Computed values

A complex of a vacancy on the C sublattice and a Sc dopant on a Si site in 4H-silicon carbide (space group P63mc, no. 186) (lowest formation energy configuration for each q) was studied in HSE06 (remark: not checked against measurements), where its P_min (q = 0), lowest principal value of the elastic dipole tensor P_ij (P > 0 for expansion) equals -0.1 eV, its intermediate eigenvalue of the elastic dipole tensor in charge state 0 (positive for lattice expansion) equals 7.9 eV and its elastic dipole tensor, max. principal value (q = 0, > 0 for expansion) equals 13.1 eV. A complex of F in an interstitial position and a Mn dopant on a Ga site in wurtzite gallium nitride (lowest formation energy configuration for each q) was studied in HSE06 (remark: not checked against measurements), where its lowest eigenvalue of the elastic dipole tensor in charge state +1, with the Fermi level at the VBM (positive for lattice expansion) equals 5.3 eV, its median eigenvalue of P_ij for q = +1 and E_F = E_v (positive = lattice expansion) equals 8.1 eV and its elastic dipole tensor, max. principal value (q = +1, E_F at VBM, > 0 for expansion) equals 9.8 eV. Within HSE06, Al on C's site next to Si on C's site in C (space group Fd-3m) (in its lowest form at each charge) (remark: the pair may not be bound) is found to have a lowest eigenvalue of the elastic dipole tensor in charge state -1, with the Fermi level at the VBM (positive for lattice expansion) of 50.6 eV, a median eigenvalue of P_ij for q = -1 and E_F = E_v (positive = lattice expansion) of 59.6 eV and an elastic dipole tensor, max. principal value (q = -1, E_F at VBM, > 0 for expansion) of 59.6 eV. Within HSE06, Zn on Ga's site next to Zr on Ga's site in β-Ga2O3 (space group C2/m) (in its lowest form at each charge) (remark: not checked against measurements) is found to have a P_min (q = 0), lowest principal value of the elastic dipole tensor P_ij (P > 0 for expansion) of 12.6 eV, an intermediate eigenvalue of the elastic dipole tensor in charge state 0 (positive for lattice expansion) of 14.4 eV and an elastic dipole tensor, max. principal value (q = 0, > 0 for expansion) of 14.6 eV. A complex of an O dopant on a P site and a Cd dopant on an In site in zinc blende indium phosphide (space group F-43m, no. 216) (lowest formation energy configuration for each q) was studied in HSE06, where its P_min (q = 0), lowest principal value of the elastic dipole tensor P_ij (P > 0 for expansion) equals -7.9 eV, its intermediate eigenvalue of the elastic dipole tensor in charge state 0 (positive for lattice expansion) equals -7.9 eV and its elastic dipole tensor, max. principal value (q = 0, > 0 for expansion) equals -2.2 eV. Interstitial In in cubic Sc2O3 (space group Ia-3) (in the lowest form on its migration path) was studied in r²SCAN (remark: a rival form or path lies close; not checked against measurements), where its lowest eigenvalue of the elastic dipole tensor in charge state +3, with the Fermi level at the VBM (positive for lattice expansion) equals 16.2 eV, its median eigenvalue of P_ij for q = +3 and E_F = E_v (positive = lattice expansion) equals 16.2 eV and its elastic dipole tensor, max. principal value (q = +3, E_F at VBM, > 0 for expansion) equals 19.2 eV. Within HSEsol, a complex of a Si dopant on a Ge site and an Al dopant on a Ge site in argutite (germania) (lowest formation energy configuration for each q) (remark: the supercell may bias an open shell's anisotropy; not checked against measurements) is found to have a P_min (q = 0), lowest principal value of the elastic dipole tensor P_ij (P > 0 for expansion) of -9.9 eV, an intermediate eigenvalue of the elastic dipole tensor in charge state 0 (positive for lattice expansion) of -6.5 eV and an elastic dipole tensor, max. principal value (q = 0, > 0 for expansion) of -4.9 eV. Al on Hf's site next to Ta on Hf's site in monoclinic HfO2 (space group P21/c) (in its lowest form at each charge) was studied in DD-r2SCAN (remark: the pair may not be bound; the supercell may bias an open shell's anisotropy; not checked against measurements), where its lowest eigenvalue of the elastic dipole tensor in charge state -2, with the Fermi level at the VBM (positive for lattice expansion) equals -16.5 eV, its median eigenvalue of P_ij for q = -2 and E_F = E_v (positive = lattice expansion) equals -0.3 eV and its elastic dipole tensor, max. principal value (q = -2, E_F at VBM, > 0 for expansion) equals 3.5 eV. Al on Si's site next to interstitial H in ZrSiO4 (space group I41/amd) (in its lowest form at each charge) was studied in HSEsol (remark: not checked against measurements), where its P_min (q = 0), lowest principal value of the elastic dipole tensor P_ij (P > 0 for expansion) equals 3.6 eV, its intermediate eigenvalue of the elastic dipole tensor in charge state 0 (positive for lattice expansion) equals 9.1 eV and its elastic dipole tensor, max. principal value (q = 0, > 0 for expansion) equals 12.6 eV. Within DD-r2SCAN, a Cr dopant on a Ga site in CuAu-I ordered InGaAs2 (space group P-4m2, no. 115) (alloy with ordered site occupancies, energetically preferred defect structure taken separately for each charge) (remark: not checked against measurements) is found to have a lowest eigenvalue of the elastic dipole tensor in charge state -1, with the Fermi level at the VBM (positive for lattice expansion) of -1.2 eV, a median eigenvalue of P_ij for q = -1 and E_F = E_v (positive = lattice expansion) of 2.1 eV and an elastic dipole tensor, max. principal value (q = -1, E_F at VBM, > 0 for expansion) of 2.1 eV. Ta on Ni's site next to a vacancy of Ni in Ni (space group Fm-3m) (in the lowest form on its migration path) was studied in RPBE (remark: this method missed its lab check), where its minimum principal component of the elastic dipole tensor (positive = expansive) equals -0.3 eV, its intermediate principal elastic dipole component (sign convention: positive = expansive) equals 2.5 eV and its highest principal component of the elastic dipole tensor, P_max (positive for expansion of the host) equals 3.5 eV. A complex of a Mg dopant on an Al site and a C dopant on an O site in α-aluminum oxide (space group R-3c, no. 167) (lowest formation energy configuration for each q) was studied in HSE06 (remark: the supercell may bias an open shell's anisotropy; not checked against measurements), where its P_min (q = 0), lowest principal value of the elastic dipole tensor P_ij (P > 0 for expansion) equals 8.0 eV, its intermediate eigenvalue of the elastic dipole tensor in charge state 0 (positive for lattice expansion) equals 14.1 eV and its elastic dipole tensor, max. principal value (q = 0, > 0 for expansion) equals 24.0 eV. Within HSE06, a complex of a S dopant on an O site and a Mg dopant on a Si site in quartz (silica) (space group P3221, no. 154) (lowest formation energy configuration for each q) (remark: not checked against measurements) is found to have a lowest eigenvalue of the elastic dipole tensor in charge state -2, with the Fermi level at the VBM (positive for lattice expansion) of 2.4 eV, a median eigenvalue of P_ij for q = -2 and E_F = E_v (positive = lattice expansion) of 5.4 eV and an elastic dipole tensor, max. principal value (q = -2, E_F at VBM, > 0 for expansion) of 14.2 eV. A complex of a Zn dopant on an Al site and a Zn dopant on an Al site in wurtzite aluminum nitride (space group P63mc, no. 186) (lowest formation energy configuration for each q) was studied in HSE06 (remark: the spin is unsure; not checked against measurements), where its lowest eigenvalue of the elastic dipole tensor in charge state +1, with the Fermi level at the VBM (positive for lattice expansion) equals 5.7 eV, its median eigenvalue of P_ij for q = +1 and E_F = E_v (positive = lattice expansion) equals 11.8 eV and its elastic dipole tensor, max. principal value (q = +1, E_F at VBM, > 0 for expansion) equals 14.3 eV. Within r²SCAN, B on Be's site next to a vacancy of Be in wurtzite BeO (space group P63mc) (in its lowest form at each charge) (remark: not checked against measurements) is found to have a lowest eigenvalue of the elastic dipole tensor in charge state -1, with the Fermi level at the VBM (positive for lattice expansion) of -3.2 eV, a median eigenvalue of P_ij for q = -1 and E_F = E_v (positive = lattice expansion) of 3.0 eV and an elastic dipole tensor, max. principal value (q = -1, E_F at VBM, > 0 for expansion) of 3.2 eV. Within HSE06, a complex of an Y dopant on a Ti site and a N dopant on an O site in anatase (titanium dioxide) (lowest formation energy configuration for each q) (remark: the pair may not be bound; not checked against measurements) is found to have a lowest eigenvalue of the elastic dipole tensor in charge state -2, with the Fermi level at the VBM (positive for lattice expansion) of 20.7 eV, a median eigenvalue of P_ij for q = -2 and E_F = E_v (positive = lattice expansion) of 26.6 eV and an elastic dipole tensor, max. principal value (q = -2, E_F at VBM, > 0 for expansion) of 29.5 eV. A complex of a Li dopant on a Mg site and a Li dopant on a Mg site in rock salt magnesium oxide (lowest formation energy configuration for each q) was studied in HSE06 (remark: the supercell may bias an open shell's anisotropy; not checked against measurements), where its P_min (q = 0), lowest principal value of the elastic dipole tensor P_ij (P > 0 for expansion) equals -3.1 eV, its intermediate eigenvalue of the elastic dipole tensor in charge state 0 (positive for lattice expansion) equals -0.4 eV and its elastic dipole tensor, max. principal value (q = 0, > 0 for expansion) equals 7.1 eV. W in an interstitial position in sinoite (disilicon dinitride oxide) (in the lowest-energy configuration along its migration path) was studied in r²SCAN (remark: the supercell may bias an open shell's anisotropy; not checked against measurements), where its lowest eigenvalue of the elastic dipole tensor in charge state +2, with the Fermi level at the VBM (positive for lattice expansion) equals -10.7 eV, its median eigenvalue of P_ij for q = +2 and E_F = E_v (positive = lattice expansion) equals -2.6 eV and its elastic dipole tensor, max. principal value (q = +2, E_F at VBM, > 0 for expansion) equals 5.3 eV. A complex of a Ga dopant on a Zr site and a Ga dopant on a Zr site in monoclinic zirconium dioxide (space group P21/c, no. 14) (lowest formation energy configuration for each q) was studied in r²SCAN (remark: not checked against measurements), where its lowest eigenvalue of the elastic dipole tensor in charge state -2, with the Fermi level at the VBM (positive for lattice expansion) equals -14.1 eV, its median eigenvalue of P_ij for q = -2 and E_F = E_v (positive = lattice expansion) equals -0.2 eV and its elastic dipole tensor, max. principal value (q = -2, E_F at VBM, > 0 for expansion) equals 2.6 eV. A complex of a vacancy on the Si sublattice and a Ti dopant on a Hf site in hafnon (hafnium silicate) (lowest formation energy configuration for each q) was studied in r²SCAN (remark: the supercell may bias an open shell's anisotropy; not checked against measurements), where its lowest eigenvalue of the elastic dipole tensor in charge state -1, with the Fermi level at the VBM (positive for lattice expansion) equals -0.9 eV, its median eigenvalue of P_ij for q = -1 and E_F = E_v (positive = lattice expansion) equals 4.4 eV and its elastic dipole tensor, max. principal value (q = -1, E_F at VBM, > 0 for expansion) equals 7.4 eV. Within DD-r2SCAN, a complex of a substitutional Te atom and a substitutional N atom in diamond cubic silicon (lowest formation energy configuration for each q) is found to have a lowest eigenvalue of the elastic dipole tensor in charge state +1, with the Fermi level at the VBM (positive for lattice expansion) of -13.2 eV, a median eigenvalue of P_ij for q = +1 and E_F = E_v (positive = lattice expansion) of -13.2 eV and an elastic dipole tensor, max. principal value (q = +1, E_F at VBM, > 0 for expansion) of 9.3 eV. Within DD-r2SCAN, a complex of a Si antisite on the N site and an Al dopant on a Si site in beta-silicon nitride (lowest formation energy configuration for each q) (remark: not checked against measurements) is found to have a lowest eigenvalue of the elastic dipole tensor in charge state +2, with the Fermi level at the VBM (positive for lattice expansion) of 1.5 eV, a median eigenvalue of P_ij for q = +2 and E_F = E_v (positive = lattice expansion) of 9.3 eV and an elastic dipole tensor, max. principal value (q = +2, E_F at VBM, > 0 for expansion) of 35.3 eV. Be in an interstitial position in tetragonal rutile tin dioxide (in the lowest-energy configuration along its migration path) was studied in HSE06 (remark: not checked against measurements), where its lowest eigenvalue of the elastic dipole tensor in charge state +2, with the Fermi level at the VBM (positive for lattice expansion) equals 4.1 eV, its median eigenvalue of P_ij for q = +2 and E_F = E_v (positive = lattice expansion) equals 4.2 eV and its elastic dipole tensor, max. principal value (q = +2, E_F at VBM, > 0 for expansion) equals 4.2 eV. A complex of a Ge dopant on an Y site and a Ge dopant on an Y site in cubic yttria (lowest formation energy configuration for each q) was studied in r²SCAN (remark: not checked against measurements), where its lowest eigenvalue of the elastic dipole tensor in charge state +2, with the Fermi level at the VBM (positive for lattice expansion) equals -24.5 eV, its median eigenvalue of P_ij for q = +2 and E_F = E_v (positive = lattice expansion) equals -20.3 eV and its elastic dipole tensor, max. principal value (q = +2, E_F at VBM, > 0 for expansion) equals -12.1 eV. Mg on Ca's site next to a vacancy of Ca in CaF2 (space group Fm-3m) (in the lowest form on its migration path) was studied in DD-r2SCAN (remark: not checked against measurements), where its lowest eigenvalue of the elastic dipole tensor in charge state -2, with the Fermi level at the VBM (positive for lattice expansion) equals 3.3 eV, its median eigenvalue of P_ij for q = -2 and E_F = E_v (positive = lattice expansion) equals 5.3 eV and its elastic dipole tensor, max. principal value (q = -2, E_F at VBM, > 0 for expansion) equals 7.7 eV. Within r²SCAN, a vacancy of Te next to a vacancy of Te in zinc-blende CdTe (space group F-43m) (in its lowest form at each charge) (remark: not checked against measurements) is found to have a lowest eigenvalue of the elastic dipole tensor in charge state +2, with the Fermi level at the VBM (positive for lattice expansion) of 4.1 eV, a median eigenvalue of P_ij for q = +2 and E_F = E_v (positive = lattice expansion) of 6.2 eV and an elastic dipole tensor, max. principal value (q = +2, E_F at VBM, > 0 for expansion) of 6.9 eV. A complex of a Sc dopant on a Hf site and a Sc dopant on a Hf site in HfZrO4 (HZO) (space group Pc, no. 7) (alloy with ordered site occupancies, energetically preferred defect structure taken separately for each charge) was studied in DD-r2SCAN (remark: the pair may not be bound; not checked against measurements), where its lowest eigenvalue of the elastic dipole tensor in charge state -2, with the Fermi level at the VBM (positive for lattice expansion) equals -1.3 eV, its median eigenvalue of P_ij for q = -2 and E_F = E_v (positive = lattice expansion) equals 5.7 eV and its elastic dipole tensor, max. principal value (q = -2, E_F at VBM, > 0 for expansion) equals 6.5 eV. A complex of a Na dopant on a Zn site and a N dopant on an O site in wurtzite zinc oxide (lowest formation energy configuration for each q) was studied in r²SCAN (remark: not checked against measurements), where its lowest eigenvalue of the elastic dipole tensor in charge state -1, with the Fermi level at the VBM (positive for lattice expansion) equals 3.8 eV, its median eigenvalue of P_ij for q = -1 and E_F = E_v (positive = lattice expansion) equals 6.1 eV and its elastic dipole tensor, max. principal value (q = -1, E_F at VBM, > 0 for expansion) equals 6.1 eV. Within r²SCAN, a complex of H in an interstitial position and a vacancy on the Se sublattice in zinc blende ZnSe (lowest formation energy configuration for each q) (remark: not checked against measurements) is found to have a lowest eigenvalue of the elastic dipole tensor in charge state -1, with the Fermi level at the VBM (positive for lattice expansion) of -10.1 eV, a median eigenvalue of P_ij for q = -1 and E_F = E_v (positive = lattice expansion) of -9.7 eV and an elastic dipole tensor, max. principal value (q = -1, E_F at VBM, > 0 for expansion) of -2.8 eV. Within HSE06, a vanadium dopant on an Al site in rhombohedral LAO (space group R-3c, no. 167) (lowest formation energy configuration for each q) (remark: rough, as the host's stress is far from linear; the supercell may bias an open shell's anisotropy; not checked against measurements) is found to have a lowest eigenvalue of the elastic dipole tensor in charge state +1, with the Fermi level at the VBM (positive for lattice expansion) of 2.9 eV, a median eigenvalue of P_ij for q = +1 and E_F = E_v (positive = lattice expansion) of 4.2 eV and an elastic dipole tensor, max. principal value (q = +1, E_F at VBM, > 0 for expansion) of 5.3 eV.